Simulation summary

At the r2SCAN level, Mg on Al's site next to S on N's site in wurtzite AlN in P63mc (charge 0) (remark: such values missed their lab check, which had only other elements) shows an initial-state Al 2p binding-energy shift from the perfect crystal (mean over 3 atoms 2.8 Å from the defect's centre) of 0.29 eV, an initial-state Al 2p binding-energy shift from the perfect crystal (mean over 2 atoms 3.2 Å from the defect's centre) of -0.23 eV, an initial-state Al 2p binding-energy shift from the perfect crystal (mean over 3 atoms 3.7 Å from the defect's centre) of -0.20 eV and an initial-state Al 2p binding-energy shift from the perfect crystal (one atom 4.3 Å from the defect's centre) of 0.37 eV.